Computed values

We ran r²SCAN on InGaWO₆ (P4̄2₁m) and found that its theoretical smallest direct gap is 1.935 eV.

We ran SevenNet-0 (machine-learned potential) on La₄SnPb₃O₄ (I4mm) and found that its volume is 24.9 Å³/atom.

We ran r²SCAN on Nb substituting for Si in Cu2HgSiSe4 (Pmn21) (1 in 4) and found that its net spin moment of the cell is 0.997 μB and its largest spin moment on one atom is 0.605 μB.

When a (100)-oriented surface of Pd₄Au₃Sn₂ (C2/m) (8.4 Å film) is calculated with PET-OMAD-S (machine-learned potential), the surface energy is 1.25 J/m2.